Computed values

compound  case  method  remark  thermochemical threshold energy at 0 K [eV]
dissociative ionization channel e⁻ + GeH$_2$(CF$_3$)(g) → GeH$_2$⁺(g, loosely bound fragments) + CF$_3$(g) + 2 e⁻  -  B2GP-PLYP-D3(BJ)//ωB97X-D3(BJ)  not checked against measurements  10.83
the gas-phase dissociative electron attachment e⁻ + IrCl2(OH) → IrCl2 + OH⁻  -  PBE0-D3(BJ)//ωB97X-D3(BJ)  not checked against measurements; a ground state's spin is unsure  1.00
gas-phase dissociative electron attachment e⁻ + InH3(OMe2) → InH2(OMe2) + H⁻  -  r2SCAN-D4//ωB97X-D3(BJ)  not checked against measurements  2.35
the gas-phase dissociative ionization e⁻ + SnF2Br → SnF2⁺ + Br + 2 e⁻  -  ωB97M-V//ωB97X-D3(BJ)  not checked against measurements  12.05
the gas-phase dissociative ionization e⁻ + ReO3Me → ReO2Me + O⁺ + 2 e⁻  -  r2SCAN-D4//ωB97X-D3(BJ)  not checked against measurements  20.62
gas-phase ion-pair formation e⁻ + RuMeF → RuF⁺ + CH3⁻ + e⁻  -  B2GP-PLYP-D3(BJ)//ωB97X-D3(BJ)  not checked against measurements  10.73
gas-phase dissociative electron attachment e⁻ + MoO2(NMe2)2 → MoO2(NMe2)⁻ + NMe2  -  B2GP-PLYP-D3(BJ)//ωB97X-D3(BJ)  not checked against measurements  2.12
gas-phase dissociative ionization e⁻ + WEtCl5 → WCl5 + C2H5⁺ + 2 e⁻  -  PBE0-D3(BJ)//ωB97X-D3(BJ)  not checked against measurements  9.07
the gas-phase dissociative electron attachment e⁻ + AlCl3(py) → AlCl3⁻ + pyridine  py: pyridine  ωB97M-V//ωB97X-D3(BJ)  not checked against measurements  0.50
H⁺ fragment ion production via e⁻ + HOCH$_2$CH$_2$OH → HOCHCH$_2$OH + H⁺ + 2e⁻ in the gas phase  parent molecule: ethylene glycol  CCSD(T)//ωB97X-D3(BJ)  -  17.62
gas-phase dissociative ionization e⁻ + CuH(acac) → CuH⁺ + acac + 2 e⁻  acac: acetylacetonato  PBE0-D3(BJ)//ωB97X-D3(BJ)  not checked against measurements  11.99
the gas-phase dissociative electron attachment e⁻ + HfCp2Cl2 → HfCp2Cl + Cl⁻  -  B2GP-PLYP-D3(BJ)//ωB97X-D3(BJ)  not checked against measurements  1.21
Cl⁺ fragment ion production via e⁻ + BCl$_2$(OH$_2$) → BCl(OH$_2$) + Cl⁺ + 2e⁻ in the gas phase  -  ωB97M-V//ωB97X-D3(BJ)  not checked against measurements; a ligand is only loosely held, with no true bond  16.59
the gas-phase dissociative electron attachment e⁻ + Ta(NEt)F3 → Ta(NEt)F2 + F⁻  -  ωB97M-V//ωB97X-D3(BJ)  not checked against measurements  3.14
gas-phase dissociative electron attachment e⁻ + Htfac → tfac + H⁻  parent molecule: trifluoroacetylacetone (enol), tfac: the neutral radical of the trifluoroacetylacetonato ligand  B2GP-PLYP-D3(BJ)//ωB97X-D3(BJ)  not checked against measurements  3.59
gas-phase dissociative ionization e⁻ + Me2O → CH2OMe + H⁺ + 2 e⁻  parent molecule: dimethyl ether  ωB97M-V//ωB97X-D3(BJ)  -  17.50